First-principles data

compound & space group & system & method & remark & highest Γ-point phonon frequency [cm⁻¹] \\
\hline
LiGeP & P3m1 & - & PET-OMat-S+D3(BJ) (machine-learned potential) & without LO-TO splitting & 364 \\
Mg5ZnTe6 & P-31m & +1% uniaxial strain along [0001] & PET-MAD-S 1.6 (machine-learned potential) & without LO-TO splitting & 284 \\
MnP-type IrSi & Pnma & - & PBEsol & without LO-TO splitting & 436 \\
TiTaCo₂Si₂ & Amm2 & -3.6% biaxial strain in the (010) plane, other dimensions held & PET-OMat-S (machine-learned potential) & without LO-TO splitting & 454 \\
CoPSe & Pmn2₁ & - & MACE-MPA-0 (machine-learned potential) & without LO-TO splitting & 343 \\
Ti₄PdInC₂ & P-6m2 & - & PET-OMAD-S (machine-learned potential) & without LO-TO splitting & 660 \\
In₂CO & R-3m & - & MACE-MPA-0 (machine-learned potential) & without LO-TO splitting & 499 \\
YTeF & P6₃mc & - & PET-MAD-S 1.6 (machine-learned potential) & without LO-TO splitting & 294 \\
Cs₂LiAlCl₆ & Fm-3m & +0.75% biaxial strain in the (111) plane & PBEsol & without LO-TO splitting & 335 \\
Mo8SiGe3 & P422 & - & MACE-MPA-0 (machine-learned potential) & without LO-TO splitting & 287 \\
LaAg4In & F-43m & - & HSE06 & without LO-TO splitting & 209 \\
CuAgZnTiS₄ & I-4 & - & PET-OMAD-S (machine-learned potential) & without LO-TO splitting & 404 \\
CaMnSi₂O₆ & R-3 & -1% uniaxial strain along [11-20] & PBEsol & without LO-TO splitting & 1045 \\
Cu₂SnBr₆ & R-3 & at 8 GPa & r2SCAN+D3(BJ) & without LO-TO splitting & 232 \\
Ti5MoAl2C4 & P3m1 & - & PBEsol & without LO-TO splitting & 685 \\
Na5BrI4 & I4/mmm & - & PET-MAD-S 1.6 (machine-learned potential) & without LO-TO splitting & 187 \\
Mg₄RhCu & I422 & +4.5% shear strain between [110] and [001] & r²SCAN & without LO-TO splitting & 296 \\
NaGeNO & Pmmn & - & HSE06 & without LO-TO splitting & 713 \\
Ga₂AlBN₄ & P3m1 & - & PET-OMat-S (machine-learned potential) & without LO-TO splitting & 1091 \\
Cd₂Hg₂ZnSe₅ & Cm & on the lattice of Cd2Hg2ZnS5 & Stillinger-Weber (force field) & without LO-TO splitting & 341 \\
MgZnCuInS₄ & I-4 & +4.5% shear strain between [001] and [110] & PBEsol & without LO-TO splitting & 351 \\
YCuIn₃ & I4mm & - & PET-MAD-S 1.6 (machine-learned potential) & without LO-TO splitting & 248 \\
MgCuZnCdSe₄ & I-4 & at 4 GPa & r²SCAN & without LO-TO splitting & 311 \\
Cs2TeF4Cl2 & I4/mmm & - & PET-MAD-S 1.6 (machine-learned potential) & without LO-TO splitting & 498 \\